1. CsSbO3 (R-3): HSE theoretical energy band gap 4.4 eV
2. CsSi (I41/acd): HSE theoretical energy band gap 1.8 eV
3. Ti4Mn2InSn (P-4m2): r²SCAN theoretical energy band gap 0.0 eV
4. CoNi (Pmma): r²SCAN theoretical energy band gap 0.0 eV
5. AuPTi (I4/mmm): r2SCAN+rVV10 theoretical energy band gap 0.0 eV
6. MgBe3TiB3P3O18 (P-6c2): HSE theoretical energy band gap 4.3 eV
7. BaSb2Te4 (Fdd2), non-spin-polarized: HSEsol theoretical energy band gap 1.3 eV
8. AlO4P (P21/c): HSE theoretical energy band gap 7.0 eV; vs experimental value: AlO4P (phase not stated): optical gap 8.1 eV
9. BaMnNaO6Ru (F-43m): r²SCAN theoretical energy band gap 0.0 eV
10. BH3HgTe (I-4): HSE06 with spin-orbit coupling theoretical energy band gap 2.8 eV
11. MgGaAsPo (R3m): r²SCAN theoretical energy band gap 0.0 eV
12. BaI6MgNa2 (P21): HSE theoretical energy band gap 4.1 eV
13. Fe2Ni7O16Si3 (R3m): HSE theoretical energy band gap 3.0 eV
14. La2NiSn6 (Amm2): r²SCAN theoretical energy band gap 0.0 eV
15. As2CCa5 (P21/m): r²SCAN theoretical energy band gap 0.0 eV
16. Sc2Ge (P-62m): r²SCAN theoretical energy band gap 0.0 eV
17. MoSbO5 (P-1): r2SCAN+rVV10 theoretical energy band gap 1.0 eV
18. IrRuSn6 (Cmce), non-spin-polarized: r²SCAN theoretical energy band gap 0.0 eV
19. Ir2Li6O7 (C2/m): HSE theoretical energy band gap 2.3 eV
20. Li4CaF6 (P4/mmm): HSE theoretical energy band gap 9.2 eV
21. BY7 (Cmcm): r²SCAN theoretical energy band gap 0.0 eV
22. F2SeZr (P4/nmm): r2SCAN+rVV10 theoretical energy band gap 1.6 eV
23. MoO6P2 (P21/m): HSE theoretical energy band gap 3.9 eV
24. CoHMnO4 (Pm): HSE theoretical energy band gap 2.5 eV